DFT results

When Fm-3m BaSe(100) on Cmcm Ca3VN3(100) is calculated with r2SCAN+rVV10, the work of separation is 0.731 J m⁻², the closest atomic contact across the interface is 2.74 Å and the interface dipole potential step ΔV is 0.429 eV.

We ran r2SCAN+rVV10 on Ca(111) deposited on Bi2Te2Se(0001) (remark: this method failed a lab check: work of separation) and found that its work of separation is 1.42 J m⁻².

When TiN(100) deposited on YPt3(100), fit 2 is calculated with r2SCAN+rVV10, the work of separation is 2.51 J m⁻², the closest atomic contact across the interface is 2.25 Å and the contact potential difference V_CPD is -2.51 eV.

When Ag(100) deposited on Pt(100), fit 3 is calculated with r2SCAN+rVV10, the work of separation is 3.91 J m⁻², the closest atomic contact across the interface is 2.86 Å and the contact potential difference V_CPD is -1.53 eV.

When ScPtSb(110) deposited on CuGaSe2(110) is calculated with r2SCAN+rVV10, the work of separation is 1.11 J m⁻², the closest atomic contact across the interface is 2.39 Å and the interface dipole potential step ΔV is -0.766 eV.

When CsO(011) deposited on Nd2O2S(01-11) is calculated with r2SCAN+rVV10, the work of separation is 0.239 J m⁻², the closest atomic contact across the interface is 3.34 Å and the interface dipole potential step ΔV is -0.572 eV.

When Ba4Sb2O(001) deposited on Cu2HgSiTe4(001) is calculated with r2SCAN+rVV10, the work of separation is 0.660 J m⁻², the closest atomic contact across the interface is 2.55 Å and the interface dipole potential step ΔV is -1.14 eV.

We ran r2SCAN+rVV10 on Cu2S(100) deposited on GaAs(110) and found that its work of separation is 0.580 J m⁻², its closest atomic contact across the interface is 2.41 Å and its interface dipole potential step ΔV is 0.450 eV.

When Cc Cu2SiS3(010) on Pm-3m K3AuO(110) is calculated with r2SCAN+rVV10, the work of separation is 0.482 J m⁻², the closest atomic contact across the interface is 3.19 Å and the interface dipole potential step ΔV is 2.82 eV.

When triclinic HfZrO4(001) [baddeleyite (001)] deposited on AlGaN2(100) [wurtzite (11-20)] is calculated with r2SCAN+rVV10, the work of separation is 3.62 J m⁻², the closest atomic contact across the interface is 1.78 Å and the interface dipole potential step ΔV is 0.481 eV.

When YScO3(100) deposited on HgF2(110) is calculated with r2SCAN+rVV10, the work of separation is 1.97 J m⁻², the closest atomic contact across the interface is 2.02 Å and the interface dipole potential step ΔV is 0.525 eV.

When TbPO4(110) deposited on SnF4(001) is calculated with r2SCAN+rVV10, the work of separation is 0.584 J m⁻², the closest atomic contact across the interface is 2.10 Å and the interface dipole potential step ΔV is -1.38 eV.

We ran r2SCAN+rVV10 on CaTiO3(100) deposited on Si(110), fit 3 and found that its work of separation is 1.98 J m⁻², its closest atomic contact across the interface is 1.67 Å and its interface dipole potential step ΔV is -0.611 eV.

We ran r2SCAN+rVV10 on CaAl4O7(110) deposited on KF(100) and found that its work of separation is 1.17 J m⁻², its closest atomic contact across the interface is 1.75 Å and its interface dipole potential step ΔV is 2.51 eV.

We ran r2SCAN+rVV10 on LaRh2(110) deposited on SrTa2O6(100) (remark: this method failed a lab check: work of separation) and found that its work of separation is 1.71 J m⁻².

When P-3m1 TiTe2(0001) on Pnma Ni2Si(001) is calculated with r2SCAN+rVV10, the work of separation is 1.12 J m⁻², the closest atomic contact across the interface is 2.44 Å and the contact potential difference V_CPD is 0.205 eV.

We ran r2SCAN+rVV10 on Sr2GeSe4(010) deposited on InP(110) and found that its work of separation is 0.767 J m⁻², its closest atomic contact across the interface is 2.77 Å and its interface dipole potential step ΔV is -1.64 eV.

We ran r2SCAN+rVV10 on BiF3(100) deposited on InP(111)B and found that its work of separation is 1.02 J m⁻², its closest atomic contact across the interface is 2.12 Å and its interface dipole potential step ΔV is -0.627 eV.

When Al(100) deposited on Ti2C(100) is calculated with r2SCAN+rVV10, the work of separation is 2.85 J m⁻², the closest atomic contact across the interface is 2.04 Å and the contact potential difference V_CPD is 0.542 eV.

When Pnma GeS(001) on Cmc21 BaMgF4(010) is calculated with r2SCAN+rVV10, the work of separation is 0.179 J m⁻², the closest atomic contact across the interface is 2.85 Å and the interface dipole potential step ΔV is 0.123 eV.

We ran r2SCAN+rVV10 on Pm-3m ZrRh3(100) on P-3m1 SnSe2(0001) (remark: this method failed a lab check: work of separation) and found that its work of separation is 3.05 J m⁻².

When P21/m HfSe3(101) on P-1 Nb2Se9(001) is calculated with r2SCAN+rVV10, the work of separation is 0.0264 J m⁻², the closest atomic contact across the interface is 2.75 Å and the interface dipole potential step ΔV is 0.352 eV.

We ran r2SCAN+rVV10 on SrZn2P2(10-11) deposited on ScAlN2(010) [wurtzite (10-10)] and found that its work of separation is 1.35 J m⁻², its closest atomic contact across the interface is 1.89 Å and its interface dipole potential step ΔV is 0.839 eV.

We ran r2SCAN+rVV10 on hexagonal MoS2(0001) deposited on InSe(0001) (P63/mmc) and found that its work of separation is 0.262 J m⁻², its closest atomic contact across the interface is 3.45 Å and its interface dipole potential step ΔV is -0.00189 eV.